Formula  System  Method  Remark  Molecular adsorption energy, E(surface + molecule) − E(surface) − E(molecule) [eV]
W (110), bare  MoF6 adsorbed on a full inhibitor layer of ethanol (bound by EtOH → C2H5O* + ½ H2; 6.7 per nm²), 1.48 nm² supercell  r2SCAN+rVV10  not checked against measurements; it binds more strongly between the inhibitors; the adsorbed precursor is ionized, so this holds only at about one per cell  -1.91
a-SiO2 with a surface OH coverage of 4.1 per nm²  tricarbonyl(trimethylenemethane)ruthenium adsorbed on a full inhibitor layer of benzoic acid (bound by PhCOOH + OH* → C7H5O2* + H2O; 3.4 per nm²), less one molecule per cell,, 1.45 nm² supercell  r2SCAN+rVV10  not checked against measurements; one patch of a glass that a learned potential made; the slab has a lower form  -0.82